Computed values

The point defect Nb_V in trigonal BaHfV2O8 (P-3m1) (1/6 substitution) was studied in HSE06 (remark: doubtful: it includes the strain energy of another functional's geometry), where its substitution energy equals -0.38 eV. The (11-20) facet of rhombohedral Nb3WC4 (R-3m) (film 6.3 angstroms in thickness) was studied in r²SCAN+SOC, where its work function equals 4.06 eV. Within RPA@r²SCAN, SrTaNO2 (I4cm) is found to have an energy of formation of -2.59 eV per atom. Within r2SCAN, CdHgGeSiP4 (I-4) is found to have a volume of 21.8 Å³ per atom. monoclinic Ge4Bi3InTe10 (Pm) was studied in rVV10, where its density of states within about 0.4 eV of the Fermi level equals 0.264 states/eV per atom. Within r2SCAN, the point defect Ru_Co in hexagonal FeCoSi (P-62m) (1/9 substitution) is found to have a lattice constant a of 6.000 Å, a lattice constant c of 3.355 Å, a mean distance from the doped site to its 4 nearest neighbours of 2.363 Å and a change in volume per atom of 1.874 %. The point defect V_O⁰ in cubic SrCu3O4 (Pm-3n) (32-atom cell, chemical potentials of the pure elements) was studied in TM (remark: doubtful: it includes the strain energy of another functional's geometry), where its defect formation energy equals 2.22 eV. Within GAM, the point defect Co_Pt (next to 8 Cu and 4 Pt) in monoclinic Pt5PdCu6 (P2/m) (1/10 substitution) (remark: doubtful: it includes the strain energy of another functional's geometry) is found to have a substitution energy of 0.79 eV. The point defect I_S (site 6 of 7) in triclinic Nb2W2S7Se (P1) (1/28 substitution) was studied in HSEsol, where its density of states within about 0.4 eV of the Fermi level equals 0.317 states/eV per atom. The (11-20) surface of InB2P2As (P3m1) (3.5 Å film) was studied in HSE06, where its electron affinity equals 3.94 eV. rhombohedral Ca6Cu14MgZn2Ag (R3m) was studied in r2SCAN, where its calculated band gap equals 0.00 eV. tetragonal Ti5Ru4Pd (P4/mmm) was studied in rev-vdW-DF2, where its density of states within about 0.2 eV of the Fermi level equals 0.715 states/eV per atom. The point defect Si_P (site 1 of 6) in rhombohedral In4Ga3P6As (R3m) (1/18 substitution) was studied in r2SCAN, where its substitution energy equals 1.56 eV. monoclinic Al8AsP3Sb4 (C2) was studied in SevenNet-0 (machine-learned potential), where its bulk modulus equals 69 GPa. Within r2SCAN, Y substituting for Ba in BaO (P42/mnm) (1 in 16) (remark: doubtful) is found to have a net spin moment of the cell of 0.250 μB and a largest spin moment on one atom of 0.006 μB. triclinic Ag4Sn2Se5 (P-1) was studied in PBEsol, where its density of states within about 0.4 eV of the Fermi level equals 0.452 states/eV per atom.